Computed values

We ran r²SCAN on a (111)-oriented surface of LiPt2 (Fd-3m) and found that its WF is 4.06 eV. When Gd2PdGe2 (C2/m) is calculated with r²SCAN (remark: the magnetic order is undecided), the magnetic moment is 0.00 Bohr magnetons per atom.